Computed values

We ran PBE on CoNiSi2 (Pmm2) (remark: doubtful: it includes the strain energy of another functional's geometry) and found that its formation energy is -0.44 eV per atom.
We ran MACE-MPA-0 (machine-learned potential) on ordered RuGe0.5Si0.5 (No. 4) and found that its formation energy is -0.47 eV per atom.
When Li2CuHgSb2 (P3m1) (2 + 2 superlattice) is calculated with SevenNet-0 (machine-learned potential), the formation energy is -0.29 eV per atom.
We ran MACE-MPA-0 (machine-learned potential) on LaTeBr (No. 62) and found that its formation energy is -1.88 eV per atom.
We ran MS2 on ordered Na0.5Li0.5Ta0.5Nb0.5O3 (No. 146) (1 + 1 superlattice) (remark: doubtful: it includes the strain energy of another functional's geometry) and found that its formation energy is -2.73 eV per atom.
We ran revPBE on TaInSeS (Pmm2) (1 + 1 superlattice) and found that its formation energy is -0.71 eV per atom.
When Ti2W2CN (Imm2) is calculated with revTPSS (remark: doubtful: it includes the strain energy of another functional's geometry), the formation energy is -0.57 eV per atom.
When YBiO2Cl2 (No. 25) (3 + 3 superlattice) is calculated with PBE (remark: doubtful: it includes the strain energy of another functional's geometry), the formation energy is -2.14 eV per atom.
When ordered HfSi0.5Ge0.5O4 (No. 65) (1 + 1 superlattice) is calculated with RPBE (remark: doubtful: it includes the strain energy of another functional's geometry), the formation energy is -2.42 eV per atom.
When ZrScRu6C2 (No. 123) (1 + 1 superlattice) is calculated with MS2 (remark: doubtful: it includes the strain energy of another functional's geometry), the formation energy is -0.29 eV per atom.
We ran PET-MAD-S 1.6+D3(BJ) (machine-learned potential) on ordered Mg0.25Cd0.25Zn0.5S0.75Te0.25 (No. 25) (1 + 1 superlattice) and found that its formation energy is -1.02 eV per atom.
When ordered TiTa0.5Nb0.5CuRu (No. 25) (2 + 2 superlattice) is calculated with MACE-MPA-0 (machine-learned potential), the formation energy is -0.22 eV per atom.
When TaNbCN (No. 156) (1 + 1 superlattice) is calculated with LDA (remark: doubtful: it includes the strain energy of another functional's geometry), the formation energy is -0.96 eV per atom.
When TaWSiGe (Pmm2) (1 + 1 superlattice) is calculated with r2SCAN, the formation energy is -0.02 eV per atom.
When CdPbHg2Se4 (No. 156) (2 + 2 superlattice) is calculated with PBEsol, the formation energy is -0.29 eV per atom.
When ScVAl2Sb2 (No. 22) is calculated with r2SCAN (remark: doubtful: it includes the strain energy of another functional's geometry), the formation energy is -0.16 eV per atom.
When 2H delafossite CuInO2 is calculated with MACE-MPA-0 (machine-learned potential), the formation energy is -1.28 eV per atom.
We ran TPSS on Sb3AlAs4 (No. 25) (remark: doubtful: it includes the strain energy of another functional's geometry) and found that its formation energy is -0.02 eV per atom.
We ran r2SCAN on PdPtBiSn (No. 156) (1 + 1 superlattice) and found that its formation energy is -0.41 eV per atom.
When Li2HfV (No. 47) is calculated with PBE (remark: doubtful: it includes the strain energy of another functional's geometry), the formation energy is 0.40 eV per atom.
When ordered AlSb0.5As0.5 (No. 115) (3 + 3 superlattice) is calculated with PET-OMAD-S (machine-learned potential), the formation energy is -0.25 eV per atom.
When L10 NiPd (No. 123) (1 + 1 superlattice) is calculated with PET-OMat-S (machine-learned potential), the formation energy is 0.02 eV per atom.
We ran r2SCAN on FeRuCo2Ni2 (No. 6) (1 + 1 superlattice) (remark: doubtful: it includes the strain energy of another functional's geometry) and found that its formation energy is 0.10 eV per atom.
When Zr2S3Te (C2) is calculated with AM05 (remark: doubtful: it includes the strain energy of another functional's geometry), the formation energy is -0.98 eV per atom.